Calculated properties

Calculations on AlY$_{2}$Zn (Fm$\bar{3}$m) with DFT (r2SCAN) yield a crystallographic density D$_{x}$ of 4.845 g cm⁻³, an average nearest-neighbour interatomic distance of 3.110 angstrom, an a of 7.182 angstrom and an average distance from the Y site to its 8 nearest neighbors of 3.110 angstrom.
With hybrid DFT (HSE06), we obtain for FeIr$_{2}$Zr (P4/mmm) (remark: doubtful: the cell isn't fully relaxed) a net magnetization of 1.0 μB per atom.
Calculations on CrHf$_{2}$Mn$_{3}$ (R$\bar{3}$m) (+1.5% uniaxial strain along [1-100]) with DFT (PBEsol) yield a V/N of 14 Å3/atom.
With PET-MAD-S 1.6 (machine-learned potential), we obtain for Cl$_{5}$Fr$_{2}$Na$_{3}$ (C2/m) a K$_{0}$ of 19 GPa.
Calculations on PSc$_{2}$Se (R$\bar{3}$m) with MACE-MPA-0 (machine-learned potential) yield a shear modulus (VRH average) of 58.62 GPa, a modulus of elasticity (Hill average) of 141.2 GPa, an elastic stiffness constant C$_{11}$ of 160.4 GPa, an elastic stiffness constant C$_{12}$ of 35.95 GPa, an elastic stiffness constant C$_{13}$ of 46.58 GPa and an elastic stiffness constant C$_{33}$ of 138.1 GPa.
Calculations on NiPSe3 (C2/m) (+2.4% biaxial strain in the (001) plane) with rVV10 (remark: not the ground state) yield a V/N of 23 Å3/atom.
With DFT (LDA), we obtain for Cu$_{4}$MgSn (F$\bar{4}$3m) a heat of formation of -0.1 eV/atom.
Calculations on Pd3Ga (Pm-3m) with DFT (PBEsol) yield a V/N of 14 Å3/atom.
Calculations on Au$_{2}$GeSe$_{2}$Te (Imm2) with hybrid DFT (HSE06) yield a calculated band gap of 0.0 eV.
Calculations on carbon disulfide (Cmce) (at 1.5 GPa) with HSE06+BSE yield a lowest direct exciton binding energy of 1.848 eV and an excitation energy of the lowest-lying bright excitonic state of 3.211 eV.
With DFT (LDA), we obtain for AsRuTa (F$\bar{4}$3m) a directional harmonic mean hole mass ⟨1/m$_{h}$*⟩⁻¹ of 0.625 m0.
Calculations on LaY2Si6 (R-3m) with DFT (PBEsol) yield a D(E) averaged from about 0.2 eV below to about 0.2 eV above E$_{F}$ of 0.627 states/eV per atom.
With PET-OMat-S (machine-learned potential), we obtain for AlV$_{4}$W (P4/mmm) a maximum zone-centre vibrational frequency of the computational cell of 342.2 cm-1.
Calculations on LuRhF6 (R-3) with hybrid DFT (HSE06) (remark: doubtful: it relaxed to a cell whose proportions differ from the given one's by over 8%) yield a V/N of 16 Å3/atom.
Calculations on Mn2As (P4/nmm) (+2% uniaxial strain along [100]) with DFT (r2SCAN) yield a net magnetization of 2.5 μB per atom.
Calculations on ordered V$_{2}$Ge$_{0.5}$Si$_{0.5}$N (P$\bar{6}$m2) with PET-OMAD-S (machine-learned potential) yield a wavenumber of the lowest-lying optical phonon at the Brillouin zone centre (negative if imaginary) of 104.6 cm-1.
Calculations on Al$_{3}$Ga$_{2}$Mg$_{3}$Zn (P$\bar{6}$2m) with vdW-DF3-opt1 yield a V/N of 18 Å3/atom.
Calculations on ordered FrAuSe$_{0.75}$S$_{0.25}$ (Imm2) with DFT (PBEsol) yield a ⟨ε$_{∞}$⟩ of 4.851 and a static refractive index n(0) averaged over directions of 2.203.
Calculations on CuHfSn (P6$_{3}$mc) (+2% uniaxial strain along [1-100], other dimensions held) with hybrid DFT (HSE06) yield a D(E) averaged from about 0.2 eV below to about 0.2 eV above E$_{F}$ of 0.228 states/eV per atom, a strain energy per atom of 4.591 meV atom⁻¹ and a uniaxial stress (+ tensile, − compressive) of 3.905 GPa.
With MS1, we obtain for Br$_{6}$CsIn$_{2}$Y (R3) an effective mass of electrons of 1.99 m0.
With SCAN+rVV10, we obtain for ordered In$_{0.25}$Ga$_{0.25}$Al$_{0.5}$As$_{0.5}$Sb$_{0.5}$ (P2) a calculated band gap of 0.4 eV.
Calculations on Ta$_{3}$W$_{5}$ (Im$\bar{3}$m) with DFT (PBEsol) yield a wavenumber of the lowest-lying optical phonon at the Brillouin zone centre (negative if imaginary) of 142.2 cm-1.
Calculations on Ni3SnN (Pm-3m) (-3% biaxial strain in the (111) plane) with PBEsol+DMFT yield a largest long-lived d-shell local moment in the paramagnetic state of 0.070 Bohr magnetons, a highest instantaneous on-site magnetic moment of the d electrons of 1.012 Bohr magnetons and a m*/m$_{band}$ of 1.290.
Calculations on HfZrSn2O8 (C2) with optB86b-vdW yield an effective mass of electrons of 0.45 m0.
With OFR2, we obtain for Nb$_{2}$Ru$_{3}$Y (P4/mmm) a heat of formation of -0.3 eV/atom.
With PET-MAD-S 1.6 (machine-learned potential), we obtain for Cl$_{3}$In$_{2}$Na (Immm) a wavenumber of the lowest-lying optical phonon at the Brillouin zone centre (negative if imaginary) of -64.95 cm-1.
Calculations on Ga$_{2}$S$_{2}$Se$_{2}$Zn (C2) with DFT (PBEsol) yield a heat of formation of -0.7 eV/atom.
With LAK, we obtain for C$_{4}$CrNb$_{3}$ (Pm$\bar{3}$m) (-2% biaxial strain in the (001) plane) a D(E) averaged from about 0.2 eV below to about 0.2 eV above E$_{F}$ of 0.283 states/eV per atom, a spin polarisation near the Fermi level of 0.63 % and a largest atomic spin magnetic moment of 2.453 Bohr magnetons.
Calculations on Ba$_{2}$Cl$_{3}$S$_{3}$SrTl$_{3}$ (Cm) with r2SCAN+rVV10 yield a directional harmonic mean hole mass ⟨1/m$_{h}$*⟩⁻¹ of 0.997 m0, a maximum zone-centre vibrational frequency of the computational cell of 217.3 cm-1 and an energy relative to the composition-weighted average of SrTlSCl and BaTlSCl in their R3m forms of -0.334 meV atom⁻¹.
Calculations on Al4P3As (R-3m) with DFT (PBEsol) (remark: without LO-TO splitting) yield an ω$_{max}$(Γ) of 358 cm-1.
With DFT (LDA), we obtain for CoGaMn$_{2}$ (F$\bar{4}$3m) (+3.6% biaxial strain in the (001) plane) (remark: doubtful) a V/N of 11 Å3/atom.
With PET-MAD-S 1.6 (machine-learned potential), we obtain for GaPSc$_{2}$ (R$\bar{3}$m) a heat of formation of -1.0 eV/atom.